Computed values

Q: What does r2SCAN give for Ti3VC3N (Amm2)?
A: The electron-phonon coupling constant λ is 0.505 and the electrons' mean free path at 300 K is 4.587 nm.

Q: What does PBEsol give for orthorhombic intermetallic Ti$_{3}$Ru$_{4}$Cu (Pmmm, orthorhombic) (at the lattice parameters of Ti$_{3}$Ru$_{4}$Al)?
A: The electron-phonon coupling constant λ is 0.476 and the electrons' mean free path at 300 K is 5.085 nm.

Task: estimate the PBEsol result for orthorhombic intermetallic TaMo$_{5}$ (Cmmm, orthorhombic).
Answer: electron-phonon coupling constant λ 0.298 and electrons' mean free path at 300 K 15.02 nm

Task: estimate the r2SCAN result for orthorhombic intermetallic PtAgCuAl$_{3}$ (Pmm2, orthorhombic).
Answer: electron-phonon coupling constant λ 0.462 and electrons' mean free path at 300 K 10.17 nm